Within r²SCAN ΔSCF on HSE06 geometries, a Si atom (bonded to 1 H at 1.49 Å and 3 Si at 2.31 to 2.35 Å; 0.9 Å into the Si from the interface) in a stack of SiO$_2$-covered Si(001) strained by 1.5% in biaxial compression (remark: atoms' shifts narrowly missed their lab check; one small model of the interface; the frozen core made Si's shifts 12% too large in test molecules) is found to have a silicon 2p binding energy minus its average over the interior of the Si layer of 0.06 eV.